monoclinic Gd(OH)2Cl in P21/m by r2SCAN+U, at the excited state's structure → Ce³⁺ 5d-to-CB energy separation ΔE 0.52 eV
Ca3SbBO3 in P63/mmc, carriers: electrons by HSE06 with spin-orbit coupling where it matters, at 300 K → electron density-of-states effective mass (HSE06) 1.59 m_e